Task: estimate the PET-MAD-S 1.6 (machine-learned potential) result for ordered CdSe0.5Te0.5 (P-4m2, No. 115) (biaxial ε_∥ = +1%, (001) plane).
Answer: mean atomic volume 32.2 Å³/atom

Q: What does HSE06 give for ZrSn3Se8 (P-3m1)?
A: The calculated band-gap energy is 0.90 eV.

Q: What does rigid-ion Morse (force field) give for SrZrO3 (Pnma) (+1.5% uniaxial strain along [010])?
A: The strain-induced change in total energy is 2.600 meV atom⁻¹ and the uniaxial stress σ (positive in tension) is 3.895 GPa.

Task: estimate the PBE result for La2SO6 (C2/c, No. 15) (+1.6% (010) biaxial strain, out-of-plane dimension fixed).
Answer: mean nearest-neighbour distance 1.896 Å, min. O–1NN distance 1.489 Å and first-shell O bond distance (max.) 2.461 Å

Q: What does PBE0@PBE give for a sheet of InS (-0.75% biaxial strain in its plane)?
A: The calculated smallest direct gap is 3.708 eV.

Task: estimate the PBE+D3(BJ) result for CsMgF3 (Pm-3m).
Answer: electron effective mass 0.44 m_e

Q: What does PBE give for SnPb2S3 (I4/mmm, No. 139)?
A: The formation enthalpy is -0.49 eV per atom.

Q: What does PBE give for ordered In0.5Al0.25Ga0.25N (Pm, No. 6)?
A: The calculated smallest direct gap is 0.607 eV.

Task: estimate the PBEsol result for PtCu (P-6m2).
Answer: density of states N(E) averaged over approximately E_F ± 0.2 eV 0.413 states/eV per atom and average Fermi velocity 7.523 10⁵ m/s

Task: estimate the revPBE result for Li2CuSb (F-43m, No. 216) (+2% (001) biaxial strain, out-of-plane dimension fixed).
Answer: min. optical phonon freq. at Γ (imag. as negative) 99.94 cm⁻¹

Q: What does PBEsol give for CaCuH3 (Pm-3m, No. 221)?
A: The calculated band-gap energy is 0.00 eV.

Task: estimate the Stillinger-Weber (force field) result for ordered Cd0.75Zn0.25Se (P-43m, No. 215) (remark: without LO-TO splitting).
Answer: highest phonon wavenumber at q = 0 (without LO–TO splitting) 297 cm⁻¹

Q: What does LDA give for WCrSi4 (Cmmm, No. 65) (+1.6% (001) biaxial strain, out-of-plane dimension fixed)?
A: The density of states N(E) averaged over approximately E_F ± 0.2 eV is 0.123 states/eV per atom and the average in-plane stress (tensile positive) is 8.761 GPa.

Q: What does PBE give for ordered Na1.5Li1.5Sb (P3m1, No. 156)?
A: The compression modulus is 22 GPa.

Q: What does LDA give for Ti4TaNb2Al9 (Pmmm, No. 47) (biaxial ε_∥ = +2%, (010) plane)?
A: The lattice parameter along the a axis is 5.664 Å, the lattice constant b is 5.497 Å, the unit-cell parameter c is 8.238 Å, the volumetric mass density is 5.186 g/cm³, the mean nearest-neighbour distance is 2.744 Å and the min. Ti–1NN distance is 2.749 Å.

Task: estimate the PBE result for CoNiCu (Imm2) (+3% biaxial strain in the (100) plane).
Answer: magnetization M 0.77 μB/atom